Calculated properties

Crystal & Space group & Case & Method & Remark & Result & expt. \\
\hline
orthorhombic Ag$_{2}$CrO$_{4}$ & - & - & DFT (r2SCAN) & - & enthalpy of formation -1.17 eV atom⁻¹ & formation enthalpy = -721.3 kJ/mol (orthorhombic, 298 K) \\
L11 NiCu & R-3m & (01-12) surface & RPBE & on (01−12), nearest to Ni & dissociative adsorption barrier of gas-phase O$_{2}$ (RPBE) 0.03 eV & - \\
AlVO$_{4}$ & C2/m & - & r2SCAN+U & - & average volume per atom 10.6 Å³ per atom & - \\
LiAu6Zn2 & P42/mnm & - & DFT (r2SCAN) & - & enthalpy of formation -0.26 eV atom⁻¹ & - \\
Pt2AlCrO8 & Immm & neutral O vacancy, O-rich & r2SCAN+U & - & defect formation energy 2.64 eV & - \\
HfCu$_{2}$ & I4/mmm & - & DFT (r2SCAN) & the magnetic order is undecided & total magnetic moment per atom 0.07 μB per atom & - \\
CaNi$_{2}$F$_{6}$ & Pbcn & - & DFT (r2SCAN) & - & theoretical density 4.21 g cm⁻³; ΔE vs. competing phases 28 meV/atom; crystal binding energy relative to isolated atoms 4.74 eV atom⁻¹ & - \\
BeZnSi$_{2}$As$_{4}$ & I$\bar{4}$ & - & hybrid DFT (HSE06) & - & total magnetic moment per atom 0.00 μB per atom & - \\
ScCd$_{2}$ & P6/mmm & - & DFT (r2SCAN) & - & maximum local magnetic moment 0.31 μB; magnetization 0.08 T; Fermi-level spin polarization magnitude 35 %; energy of the lowest non-ferromagnetic order relative to the ferromagnetic state 6 meV per magnetic atom & - \\
α-Ge$_{3}$N$_{4}$ & - & - & hybrid DFT (HSE06) & - & computed minimum direct energy gap 3.88 eV; theoretical density 5.25 g cm⁻³; ΔE vs. competing phases -87 meV/atom & density = 5.25 g/cm³ (α) \\
BaMn$_{2}$Fe$_{4}$O$_{11}$ & Cc & - & r2SCAN+U & - & computed minimum direct energy gap 1.55 eV & - \\
In7Ga24TiN32 & P-43m & - & r2SCANh & - & computed energy band gap 0.00 eV & - \\
Pt$_{6}$ZnIn & P4/mmm & - & DFT (r2SCAN) & - & shear modulus G 70 GPa; Young's modulus (Y) 191 GPa & - \\
VAl$_{5}$ & P6$_{3}$22 & (11$\bar{2}$0) facet & DFT (r2SCAN) & - & energy of hydrogen adsorption with the regularized-restored SCAN (r²SCAN) functional -0.31 eV; energy of chlorine adsorption with the regularized-restored SCAN (r²SCAN) functional -1.55 eV; r2SCAN-calculated ΔΔE_ads(H − Cl) 1.24 eV & - \\
Cu$_{8}$Al$_{3}$ & C2/m & - & r2SCAN+rVV10 & - & average volume per atom 12.0 Å³ per atom & - \\
TiAu$_{3}$ & Pmmn & - & DFT (r2SCAN) & - & average volume per atom 16.9 Å³ per atom & - \\
GeS$_{2}$ & I$\bar{4}$2d & - & r2SCAN, harmonic & - & lowest zone-center optical phonon frequency from r2SCAN (imaginary modes shown as negative) 102 cm⁻¹; highest zone-centre mode frequency from r²SCAN, neglecting LO–TO splitting 404 cm⁻¹; minimum r2SCAN phonon frequency at cell-doubling zone-boundary points (negative if imaginary) 45 cm⁻¹; frequency of the most unstable phonon mode from r2SCAN (negative, or 0 if all modes are stable) 0 cm⁻¹; r²SCAN maximum phonon frequency ω$_{max}$ 420 cm⁻¹; phonon DOS centroid (r2SCAN) 235 cm⁻¹ & - \\
K$_{2}$ZnSiTe$_{4}$ & I$\bar{4}$2m & - & hybrid DFT (HSE06) & - & computed minimum direct energy gap 1.78 eV; computed fundamental gap including spin–orbit effects 1.43 eV & - \\
FeCoP & Pnma & (210) facet & DFT (r2SCAN) & - & energy of hydrogen adsorption with the regularized-restored SCAN (r²SCAN) functional -0.65 eV; CH$_{3}$ adsorption energy (r2SCAN) 0.55 eV; E$_{ads}$(H) − E$_{ads}$(CH$_{3}$) (r²SCAN) -1.20 eV & - \\
Nb$_{4}$V$_{2}$Si$_{5}$ & Ibam & - & DFT (r2SCAN) & - & average volume per atom 14.6 Å³ per atom & - \\
Cu$_{2}$Al$_{2}$Se$_{3}$S & C2 & gap: own, wavelength: 589, thickness: 500 & r2SCAN with independent particles and B3LYP's gap & - & spread of the absorption onset energy E$_{onset}$ between polarisations 0.21 eV; optical absorption coefficient α at 589 nm 0.00 per μm; theoretical maximum solar cell efficiency for a film 500 nm thick 7.7 %; high-frequency dielectric constant ε$_{∞}$ in the independent-particle approximation 5.74 & - \\
K$_{2}$ZrTe$_{3}$ & P2$_{1}$/m & (101) facet & DFT (r2SCAN) & - & γ$_{surf}$ 0.17 J m⁻² & - \\
double perovskite Ba$_{2}$NiMoO$_{6}$ & - & - & a search for hops corrected in HSE06 (with a learned potential, which alone relaxed some or all structures) & - & HSE06 migration barrier of interstitial Cu along the lowest-energy path 0.107 eV & - \\
Sc$_{5}$Se$_{2}$ & C2/c & (201) facet & DFT (r2SCAN) & - & γ$_{surf}$ 1.10 J m⁻² & - \\